Calculated properties

ZrO2 [Pca21, no. 29] was studied in r²SCAN, where its isochoric specific heat at 298 K equals 0.458 J/(g K).

Within r²SCAN, RhZnCuF6 [P42nm, no. 102] (at 300 K) is found to have a lattice thermal conductivity (a) of 3.0 W/(m K), a lattice thermal conductivity (b) of 3.0 W/(m K) and a lattice thermal conductivity (c) of 3.2 W/(m K).

VGaO4 [Cmcm, no. 63] (at 600 K) was studied in r²SCAN, where its lattice thermal conductivity within one 100 nm grain (a) equals 5.2 W/(m K), its lattice thermal conductivity within one 100 nm grain (b) equals 4.1 W/(m K) and its lattice thermal conductivity within one 100 nm grain (c) equals 4.3 W/(m K).

V4Ti2O9 [P-3c1, no. 165] (at 600 K) was studied in r2SCAN+U, where its cubic forces at classical thermal displacements percent of harmonic equals 22, its four phonon percent of heat carrying phonons scattering equals 6 and its tunnelling percent of conductivity equals 13.

Mn3O2F4 [P42/mnm, no. 136] was studied in r2SCAN+U and HSE06, where its electronic permittivity equals 3.24, its ionic permittivity equals 4.83, its refractive index equals 1.80, its birefringence equals 0.171, its reflectance below the gap equals 0.082 and its electronic polarisability equals 10.9 Å³ per formula unit.

Sn3GeO8 [Immm, no. 71] was studied in r2SCAN + SOC, where its undoped carriers of each sign (900 K) equals 6.8e+14 per cm³.

Electrons in ScLaGe2O7 [C2, no. 5] was studied in r2SCAN + SOC, where its Seebeck coefficient at 900 K (doping 1e+18 per cm³) equals -552 μV/K, its Seebeck coefficient at 900 K (doping 1e+19 per cm³) equals -355 μV/K, its Seebeck coefficient at 900 K (doping 1e+20 per cm³) equals -171 μV/K and its Seebeck coefficient at 900 K (doping 1e+21 per cm³) equals -53 μV/K.

PdGeS [Pca21, no. 29] (at 600 K) was studied in r²SCAN, where its frequency below which heat is carried (50%) equals 66 cm-1 and its frequency below which heat is carried (90%) equals 116 cm-1.

Within r²SCAN, BeTe [F-43m, no. 216] is found to have a powder d of 6.77 pm/V, a largest d with pump and harmonic polarised alike of 9.25 pm/V, a refractive index of 2.623 and a Miller ratio of 0.033 pm/V. Measurements on it find a refractive index of 2.65 (at 589 nm).

VPdF6 [P-1, no. 2] (at 300 K) was studied in r2SCAN+U, where its frequency below which heat is carried in 100 nm grains (50%) equals 58 cm-1 and its frequency below which heat is carried in 100 nm grains (90%) equals 153 cm-1.

VCl3 [P-1, no. 2] (at 600 K) was studied in r2SCAN+U+rVV10, where its median free path (heat carriers) equals 11 nm, its median speed (heat carriers) equals 2.5 km/s and its median lifetime (heat carriers) equals 3.7 ps.

trigonal Cr2S3 (at 300 K) was studied in r²SCAN, where its median free path (heat carriers) equals 76 nm, its median speed (heat carriers) equals 3.3 km/s and its median lifetime (heat carriers) equals 22 ps.

Within r²SCAN, PdAgF4 [C2/m, no. 12] (at 300 K) is found to have a lattice thermal conductivity of 2.1 W/(m K), an isotopically pure lattice thermal conductivity of 2.1 W/(m K), a lattice thermal conductivity in 100 nm grains of 2.0 W/(m K), a lattice thermal diffusivity of 0.86 mm²/s, an isochoric heat capacity of 2.49 MJ/(m³ K) and a heat capacity weighted anharmonic linewidth percent of frequency of 7.2.

Fe2MnF8 [I-42m, no. 121] was studied in r2SCAN+U and HSE06, where its strongest infrared line equals 509 cm-1, its strongest infrared line's intensity equals 1175 km/mol, its total infrared intensity equals 4071 km/mol and its highest polar longitudinal frequency equals 634 cm-1.

TeOF2 [P21, no. 4] was studied in r2SCAN+rVV10 and r2SCAN, where its largest longitudinal e equals 0.58 C/m², its size of hydrostatic d equals 4.7 pC/N, its largest longitudinal g equals 300 mV m/N, its largest thickness coupling k2 equals 6.6 %, its largest shear thickness coupling k2 equals 26.8 % and its largest clamped film e31f equals 1.01 C/m².

Ba2Cd(BO3)2 [C2/m] was studied in r²SCAN, where its volume equals 13.6 Å³/atom.